crystal  space group  method  elastic constant C11 [GPa]  elastic constant C12 [GPa]  elastic constant C13 [GPa]  elastic constant C22 [GPa]  elastic constant C23 [GPa]  elastic constant C33 [GPa]
AlF₅In₂  C2/c  r²SCAN+rVV10  27.8  18.5  16.3  43.1  9.3  95.7